Simulation summary

DFT-LDA gives RbCO3 (R-3c) (remark: without LO-TO splitting) a highest-frequency Γ mode without LO–TO splitting of 1476 cm-1.
GGA-PBEsol gives Al1 As1 Ga3 Sb3 (Pmm2, no. 25) (+2.4% equibiaxial strain in (100), other strain components zero) (remark: without LO-TO splitting) a highest-frequency Γ mode without LO–TO splitting of 312 cm-1.
vdW-DF3-opt1 gives zirconium monotelluride (ZrTe) (P4/nmm, no. 129) (-1.2% biaxial strain parallel to (001)) (remark: without LO-TO splitting) a highest-frequency Γ mode without LO–TO splitting of 196 cm-1.
r2SCAN meta-GGA gives KNa2Sc3Se6 (Cm) (remark: without LO-TO splitting) a highest-frequency Γ mode without LO–TO splitting of 292 cm-1.